DFT results

According to r2SCAN+rVV10, the reaction Si-H* + LaCp3 → Si-La(C5H5)2* + CpH (ligand exchange on a hydrogen-ended surface) on Si(100)-(2×1), with one H on each dimer atom (1.18 nm² cell) has a length of the new La-Si bond in the product of 3.16 Å.